First-principles data

crystal  case  method  breaking O-C bond distance at the TS [Å]  modulus of the imaginary harmonic frequency of the transition structure on a rigid slab [cm⁻¹]  net Bader charge of the adsorbate at the transition state [e]  ZPVE correction to the forward barrier height [eV]
the reaction HCOOH* → CHOH* + O* on Ru(0001) precovered with 1.9 (Cp) per nm²  1.59 nm² cell  rev-vdW-DF2  1.86  238  -0.75  -0.02
cyclo[CCHCH(O)CHCH]* → cyclo[CCHCHCHCH]* + O* on Pt(111)  -  rev-vdW-DF2  1.88  391  -0.49  -0.07